Calculated properties

| formula | space group | functional | result |
|---|---|---|---|
| C₁₄H₂₈Eu₂N₄O₂₄ | P1̄, #2 | r²SCAN+rVV10 | number of electrons in occupied 2p states per N atom 3.4; N 2p-band center vs. VBM (occupied states) -3.94 eV; number of electrons in occupied 1s states per H atom 0.4; H 1s-band center vs. VBM (occupied states) -6.18 eV; number of electrons in occupied 5d states per Eu atom 1.2; Eu 5d-band center vs. VBM (occupied states) -3.60 eV |
| Eu2H3I | P-3m1 | r2SCAN | number of electrons in occupied 5d states per Eu atom 1.4; Eu 5d-band center vs. VBM (occupied states) -4.98 eV; number of electrons in occupied 4f states per Eu atom 6.9; Eu 4f-band center vs. VBM (occupied states) -0.84 eV; number of electrons in occupied 1s states per H atom 1.1; H 1s-band center vs. VBM (occupied states) -4.82 eV |
| C₁₁H₇ClO₃ | P1̄, #2 | r²SCAN+rVV10 | number of electrons in occupied 3p states per Cl atom 5.0; Cl 3p-band center vs. VBM (occupied states) -3.49 eV |
| NH₄Sn(C₂O₄)F | P2₁/c, #14 | r²SCAN+rVV10 | number of electrons in occupied 2p states per F atom 5.6; F 2p-band center vs. VBM (occupied states) -3.92 eV |
| SrTeS₂ | C2/c, #15 | r²SCAN+rVV10 | number of electrons in occupied 5s states per Te atom 1.8; Te 5s-band center vs. VBM (occupied states) -11.22 eV; number of electrons in occupied 5p states per Te atom 3.8; Te 5p-band center vs. VBM (occupied states) -2.97 eV; number of electrons in occupied 3p states per S atom 4.9; S 3p-band center vs. VBM (occupied states) -2.66 eV |
| lanthanum rhodium phosphide (LaRh₂P) | Cmcm, #63 | r2SCAN | number of electrons in occupied 5d states per La atom 2.1; E_F-referenced center of mass of the occupied La 5d partial DOS -2.96 eV; number of electrons in occupied 4f states per La atom 0.2; E_F-referenced center of mass of the occupied La 4f partial DOS -2.09 eV; number of electrons in occupied 4d states per Rh atom 8.3; E_F-referenced center of mass of the occupied Rh 4d partial DOS -3.02 eV |
| europium cobalt phosphide (EuCo₂P₂) | I4/mmm, #139 | r2SCAN | number of electrons in occupied 5d states per Eu atom 1.9; number of electrons in occupied 4f states per Eu atom 6.8; E_F-referenced center of mass of the occupied Eu 4f partial DOS -0.53 eV; number of electrons in occupied 3d states per Co atom 8.0; E_F-referenced center of mass of the occupied Co 3d partial DOS -2.32 eV; number of electrons in occupied 3p states per P atom 3.6 |
| ZrTi2Pd4P4 | Pm | r2SCAN | number of electrons in occupied 3p states per P atom 3.8; E_F-referenced center of mass of the occupied P 3p partial DOS -4.36 eV |
| barium copper rhodium oxide (Ba₂Cu₂RhO₆) | C2/m, #12 | r²SCAN+U | number of electrons in occupied 2p states per O atom 5.1; O 2p-band center vs. VBM (occupied states) -3.31 eV |
| barium vanadium oxide (BaV₁₀O₁₅) | Cmce, #64 | r²SCAN+U | number of electrons in occupied 5p states per Ba atom 5.9; Ba 5p-band center vs. VBM (occupied states) -12.93 eV; number of electrons in occupied 3d states per V atom 3.2; V 3d-band center vs. VBM (occupied states) -2.47 eV; number of electrons in occupied 2p states per O atom 5.0; O 2p-band center vs. VBM (occupied states) -4.89 eV |
| Ni-Pt-Al compound Ni₃Pt₃Al₂ | Pmmm, #47 | r2SCAN | number of electrons in occupied 3d states per Ni atom 8.8; E_F-referenced center of mass of the occupied Ni 3d partial DOS -1.80 eV; number of electrons in occupied 5d states per Pt atom 9.0; E_F-referenced center of mass of the occupied Pt 5d partial DOS -3.97 eV; number of electrons in occupied 3p states per Al atom 2.2; E_F-referenced center of mass of the occupied Al 3p partial DOS -4.75 eV |
| Heusler Ni₂MnSb | - | r2SCAN | number of electrons in occupied 5p states per Sb atom 3.9; E_F-referenced center of mass of the occupied Sb 5p partial DOS -5.18 eV |